{"compound": "cubic Pt1 Zn2", "space_group": "Fm-3m", "system": "neutral hydrogen in an interstitial position, cell size N_atoms = 24", "method": "DFT-PBE", "density of states within about 0.4 eV of the Fermi level [states/eV per atom]": 0.307}
{"compound": "orthorhombic Hf2 Nb1 O8 Ti1", "space_group": "Pmmm", "system": "neutral vacant oxygen site (next to 2 Hf and 1 Nb), cell size N_atoms = 36", "method": "optB88-vdW", "density of states within about 0.4 eV of the Fermi level [states/eV per atom]": 0.243}
{"compound": "elemental ruthenium (Ru)", "system": "neutral hydrogen in an interstitial position, cell size N_atoms = 36", "method": "DFT (r2SCAN)", "density of states within about 0.4 eV of the Fermi level [states/eV per atom]": 0.741}
{"compound": "orthorhombic Ge1 Pd1 Pt1 Si1", "space_group": "Pmc2_1", "system": "neutral platinum interstitial, cell size N_atoms = 32", "method": "DFT (r2SCAN)", "density of states within about 0.4 eV of the Fermi level [states/eV per atom]": 0.257}
{"compound": "trigonal ordered Ba0.5Sr0.5PtAs", "space_group": "P-3m1", "method": "DFT-PBEsol", "remark": "doubtful", "density of states within about 0.4 eV of the Fermi level [states/eV per atom]": 0.522}
{"compound": "hexagonal La3 Sb1 Si3", "space_group": "P-6m2", "system": "neutral carbon in an interstitial position, cell size N_atoms = 28", "method": "DFT (LDA)", "density of states within about 0.4 eV of the Fermi level [states/eV per atom]": 0.524}
{"compound": "hexagonal tungsten mononitride (WN)", "space_group": "P6_3mc", "method": "DFT-PBE", "density of states within about 0.4 eV of the Fermi level [states/eV per atom]": 0.682}
{"compound": "MoCrC2", "space_group": "P63/mmc", "method": "DFT (LDA)", "density of states within about 0.4 eV of the Fermi level [states/eV per atom]": 0.373}
{"compound": "trigonal tin monocarbide (SnC)", "space_group": "P3m1", "system": "nitrogen dopant on a carbon site (site 1 of 3), 1/12 substitution", "method": "DFT (r2SCAN)", "density of states within about 0.4 eV of the Fermi level [states/eV per atom]": 0.115}
{"compound": "monoclinic Co1 Fe1", "space_group": "P2_1/m", "system": "neutral antisite iron on the cobalt sublattice, cell size N_atoms = 32", "method": "DFT-PBEsol", "density of states within about 0.4 eV of the Fermi level [states/eV per atom]": 0.930, "spin polarisation near the Fermi level [%]": -50.29, "net spin moment of the cell [μB]": 69.25, "largest spin moment on one atom [μB]": 2.556}
{"compound": "monoclinic C1 N3 Nb3 Si1 Zr2", "space_group": "Cm", "method": "DFT (r2SCAN)", "density of states within about 0.4 eV of the Fermi level [states/eV per atom]": 0.353}
{"compound": "body-centered cubic elemental tantalum", "method": "DFT-PBE", "density of states within about 0.4 eV of the Fermi level [states/eV per atom]": 1.249}
{"compound": "trigonal ordered SnS0.5SeTe0.5", "space_group": "P3m1", "system": "neutral antisite tellurium on the selenium sublattice (site 2 of 2), cell size N_atoms = 24", "method": "PBE+D3(BJ)", "density of states within about 0.4 eV of the Fermi level [states/eV per atom]": 0.277}
{"compound": "Si5GeC4", "space_group": "Cm", "method": "DFT-PBE", "density of states within about 0.4 eV of the Fermi level [states/eV per atom]": 0.170}
{"compound": "monoclinic Li1 Ni1 O7 P2", "space_group": "C2", "method": "r2SCAN+rVV10", "density of states within about 0.4 eV of the Fermi level [states/eV per atom]": 0.236, "spin polarisation near the Fermi level [%]": 19.49, "largest spin moment on one atom [μB]": 0.979}
{"compound": "tetragonal Al5 Cu1 Mo1 W1", "space_group": "P4/mmm", "method": "DFT-PBE", "density of states within about 0.4 eV of the Fermi level [states/eV per atom]": 0.171}